Computed values

r2SCAN predicts that C5A3 (pentacalcium trialuminate) (at 600 K) has a median free path (heat carriers) of 11 nm, a median speed (heat carriers) of 3.7 km/s and a median lifetime (heat carriers) of 2.4 ps.

r2SCAN gives As2 Ca1 O6 [P-31m, No. 162] (at 300 K) a median free path (heat carriers) of 35 nm, a median speed (heat carriers) of 3.8 km/s and a median lifetime (heat carriers) of 10 ps.